pristine (010) facet of Pnma NiSi (smallest lattice constant b), Hf atom (in HfI2; bonded to 2 I, and to 3 Si and 3 Ni of the surface) of reacted HfI4 (split into HfI2 (on Ni and Si), I (on Ni) and I (on Si)), 0.89 nm⁻² coverage by r²SCAN ΔSCF on r²SCAN+rVV10 geometries (remark: not checked against measurements; the thin slab distorts; the surface is metastable, as it has a lower form; other products may be lower; less sure for a transition metal in a compound) → shift in Hf 4f7/2 core ionisation energy (binding energy plus adsorbate-free surface work function) relative to hafnium attached to 4 I in HfI4 gas -3.65 eV, initial-state Hf 4f7/2 binding energy shift (vs. Hf bound to 4 I in gaseous HfI4, work function of the adsorbate-free surface added) -1.28 eV, final-state (FS) term of the Hf 4f7/2 CLS (ref. Hf bound to 4 I in HfI4 gas, adsorbate-free surface WF added) -2.37 eV
bare C54-TiSi2(001), Hf atom (in C6H18HfN3; bonded to 3 N, and to 2 Si of the surface) of reacted HfCp(NMe2)3 (split into C6H18HfN3 (on Si and Ti) and C5H5 (on Ti)), coverage 0.64 per nm² by r²SCAN ΔSCF on r²SCAN+rVV10 geometries (remark: not checked against measurements; the thin slab distorts; the surface is metastable, as it has a lower form; other products may be lower; less sure for a transition metal in a compound) → core-level Hf 4f7/2 binding-energy shift (relative to Hf bonded to 3 N and 5 C in gaseous HfCp(NMe2)3, after adding the adsorbate-free surface's work function) -1.83 eV, initial-state part of the Hf 4f7/2 shift (relative to Hf bonded to 3 N and 5 C in gaseous HfCp(NMe2)3, after adding the adsorbate-free surface's work function) 0.99 eV, final-state (screening) part of the Hf 4f7/2 shift (relative to Hf bonded to 3 N and 5 C in gaseous HfCp(NMe2)3, after adding the adsorbate-free surface's work function) -2.82 eV